Compound, Space group, Functional, Result
monoclinic FeTe₂O₅Br, "P2₁/c, #14", B3LYP, net magnetic moment 0.0 μB/atom
orthorhombic Sr₂Nb₂O₇ (strontium niobium oxide), "Cmc2₁, #36", HSE06+D3, electronic permittivity 4.12